Calculations on InGa3O6 [Cm] with PBE+D3(BJ) (remark: doubtful) yield an orientationally averaged effective hole mass (harmonic average) of 2.946 mₑ. With PBE+D3(BJ), we obtain for MgCdZn4O6 [Cm] (-1.6% uniaxial strain along [010]) an orientationally averaged effective hole mass (harmonic average) of 0.465 mₑ. Calculations on Na2La2Sn3O10 [I4/mmm] with PBEsol (remark: doubtful) yield an orientationally averaged effective hole mass (harmonic average) of 2.486 mₑ. Calculations on Y3Si6N11 [P4bm] (+1.5% biaxial strain in the (001) plane) with PBEsol yield an orientationally averaged effective hole mass (harmonic average) of 1.710 mₑ, an energy difference ΔE with respect to the unstrained lattice of 5.817 meV/atom and an average in-plane normal stress (+ tensile, − compressive) of 5.309 GPa. With PBE, we obtain for LaYGa2O6 [P4/mmm] (remark: doubtful) an orientationally averaged effective hole mass (harmonic average) of 0.869 mₑ. With rev-vdW-DF2, we obtain for MnHfO2Br2 [Pmm2] (under uniaxial strain of +3.6% in the [010] direction, other dimensions fixed) (remark: doubtful) an orientationally averaged effective hole mass (harmonic average) of 1.891 mₑ. Calculations on ordered Sn0.25Si0.25Ge0.5 [I-42d] ((001) plane strained biaxially by -3%) with PBEsol (remark: doubtful: the gap is so narrow that the bands may be inverted) yield an orientationally averaged effective hole mass (harmonic average) of 0.077 mₑ. Calculations on ordered Cd0.75Zn0.25Te [Cm] ((001) plane strained biaxially by -1.5%) with PBEsol yield an orientationally averaged effective hole mass (harmonic average) of 0.182 mₑ, an energy difference ΔE with respect to the unstrained lattice of 2.973 meV/atom and an average in-plane normal stress (+ tensile, − compressive) of -0.906 GPa. Calculations on Al2CS [R3m] with PBE yield an orientationally averaged effective hole mass (harmonic average) of 0.482 mₑ, a VRH shear modulus G of 58.21 GPa, an E_Hill of 143.1 GPa, a C11 of 217.7 GPa and a C12 of 60.73 GPa. Calculations on Pb2SbNbO6 [Amm2] (+1.6% biaxial strain in the (001) plane) with PBEsol (remark: doubtful) yield an orientationally averaged effective hole mass (harmonic average) of 0.981 mₑ. Calculations on wurtzite LiI (-2.25% (0001) biaxial strain, out-of-plane dimension fixed) with PBE yield an orientationally averaged effective hole mass (harmonic average) of 0.912 mₑ. Calculations on YSc2AlN4 [I-4m2] with revPBE yield an orientationally averaged effective hole mass (harmonic average) of 0.341 mₑ. Calculations on alpha-Si3N4 [P31c] (+3% biaxial strain in the (0001) plane, other dimensions held) with GFN1-xTB (tight binding) (remark: doubtful) yield an orientationally averaged effective hole mass (harmonic average) of 2.668 mₑ. Calculations on ordered Ga0.5Al0.5As [P3m1] ((0001) plane strained biaxially by +3.6%) with LAK yield an orientationally averaged effective hole mass (harmonic average) of 0.208 mₑ, an energy difference ΔE with respect to the unstrained lattice of 30.73 meV/atom and an average in-plane normal stress (+ tensile, − compressive) of 5.340 GPa. Calculations on Ba2SrZr3O9 [P-3m1] with PBE (remark: doubtful) yield an orientationally averaged effective hole mass (harmonic average) of 1.250 mₑ. Calculations on In2AlN3 [Cmc21] (-2.4% (100) biaxial strain, out-of-plane dimension fixed) with revPBE+D3(BJ) yield an orientationally averaged effective hole mass (harmonic average) of 0.438 mₑ, an energy difference ΔE with respect to the unstrained lattice of 17.31 meV/atom and an average in-plane normal stress (+ tensile, − compressive) of -8.786 GPa. With r2SCAN, we obtain for BaMnO3 [R3m] ((0001) plane strained biaxially by +1.5%) (remark: doubtful) an orientationally averaged effective hole mass (harmonic average) of 2.950 mₑ. With PBEsol, we obtain for K2CuBiBr6 [Fm-3m] (on the lattice of K2CuBiI6) an orientationally averaged effective hole mass (harmonic average) of 0.583 mₑ. Calculations on Mo4Se4TeS3 [Cm] (+2% strain applied along the [100] axis) with GFN1-xTB (tight binding) (remark: doubtful) yield an orientationally averaged effective hole mass (harmonic average) of 1.664 mₑ. With PBE, we obtain for GeSiN2O [Cm] (remark: doubtful) an orientationally averaged effective hole mass (harmonic average) of 3.030 mₑ. With vdW-DF-C09, we obtain for LuKTe2 [I4/mcm] an orientationally averaged effective hole mass (harmonic average) of 0.829 mₑ. Calculations on IrHf2NbO8 [Cmm2] (-1.2% strain applied along the [100] axis) with LDA yield an orientationally averaged effective hole mass (harmonic average) of 1.357 mₑ, an energy difference ΔE with respect to the unstrained lattice of 2.521 meV/atom and an applied uniaxial stress (σ > 0 for tension) of -5.488 GPa. With r2SCAN, we obtain for TiSi3O8 [P3m1] ((10-10) plane strained biaxially by +1.5%) an orientationally averaged effective hole mass (harmonic average) of 1.466 mₑ, an energy difference ΔE with respect to the unstrained lattice of 4.840 meV/atom and an average in-plane normal stress (+ tensile, − compressive) of 2.942 GPa. With r2SCAN+D3(BJ), we obtain for ordered AlSe0.75S0.25 [P3m1] an orientationally averaged effective hole mass (harmonic average) of 0.552 mₑ.